| Crystal | Space group | Case | Method | Near-Fermi-level density of states (DOS, window half-width ≈ 0.4 eV) [states/eV per atom] |
|---|---|---|---|---|
| Pd5Cu3 | Cmmm | Au substituting for Cu (next to 2 Cu and 10 Pd), 1 in 12 | HSE03 | 0.565 |